compound & symmetry & system & method & enthalpy of formation [eV/atom] \\
\hline
RuBe₂H₆ & #148 & - & r2SCANh & -0.15 \\
Cu4Si5O12 & P-421c & no spin & HSE06 & -2.19 \\
InGaSe₃ & #160 & - & r2SCAN+rVV10 & -0.67 \\
Y2MoO5 & C2/m & - & r²SCAN & -3.25 \\
aluminium chromate & #14 & - & r²SCAN & -2.21 \\
Ba₅As₃ & #193 & - & r2SCAN+rVV10 & -1.29 \\
NiIrSi₄ & #141 & - & r²SCAN & -0.48 \\
SrY₂Ge₄O₁₂ & #125 & - & r²SCAN & -2.56 \\
RbPtGa₂ & #166 & - & r2SCAN+rVV10 & -0.43 \\
AlNbN₂ & #186 & - & r²SCAN & -1.24 \\
MgRh2In & Fm-3m & - & r²SCAN & -0.60 \\
CaPbTeO₆ & #102 & - & r2SCAN+rVV10 & -1.65 \\